DFT results

At the r²SCAN+SOC level, In6Al2Sb5As3 in Cm, monoclinic shows a mean atomic volume of 31 A^3/atom.

At the DFT (LDA) level, SnS2 in I4/mmm shows a mean atomic volume of 20 A^3/atom.

According to DFT-r2SCAN, Ti2VCN2 in Cm, monoclinic (remark: doubtful) has a mean atomic volume of 10 A^3/atom.

According to DFT-r2SCAN, TiMo2Al9 in Fmmm, orthorhombic has a mean atomic volume of 15 A^3/atom.